First-principles data

HSE06 hybrid DFT run on Ga on Si's site near the interface of Si3N4 on the polar faces of Al0.25Ga0.75N, 5.6 Å into the amorphous Si3N4 from interface 1, the metal face, (0001), of Al0.25Ga0.75N against Si3N4, at a site bonded to 4 N (remark: one site in one model; includes a wider rearrangement of the stack; involves a charge at which the stack's own anions bond to each other; this method missed its lab check) finished: transition level above valence band of Al0.25Ga0.75N (+1/0) = 1.46 eV, transition level below conduction band of Al0.25Ga0.75N (+1/0) = 2.26 eV, transition level above valence band of amorphous Si3N4 (+1/0) = 0.95 eV, transition level below conduction band of amorphous Si3N4 (+1/0) = 3.50 eV
r2SCAN meta-GGA run on substitutional N on the O site near the interface of Al2O3 on Al0.25Ga0.75N(0001), 4.7 Å deep in a-Al2O3 on Ga-face Al0.25Ga0.75N (0001), interface 1, 3 Al neighbours (remark: one site in one model; the glass itself may hold the carrier; includes a wider rearrangement of the stack; the same calculation in HSE06 missed its lab check) finished: transition level above valence band of Al0.25Ga0.75N (+2/0) = 0.34 eV
HSE06 hybrid DFT run on interstitial O near SiO2 on polar Al0.25Ga0.75N faces, 2.4 Å into the Al0.25Ga0.75N from interface 2, the N face, (000-1), of Al0.25Ga0.75N against SiO2, bonded to 2 Al + 2 Ga at charge +2, bonded to 2 Al + 1 Ga at charge -2 (remark: one site in one model; a metastable level; includes a wider rearrangement of the stack; not converged with the cell's size; an unsure charge correction; this method missed its lab check) finished: transition level above valence band of Al0.25Ga0.75N (-1/-2) = 1.93 eV, transition level below conduction band of Al0.25Ga0.75N (-1/-2) = 1.79 eV, transition level above valence band of amorphous SiO2 (-1/-2) = 2.84 eV, transition level below conduction band of amorphous SiO2 (-1/-2) = 4.63 eV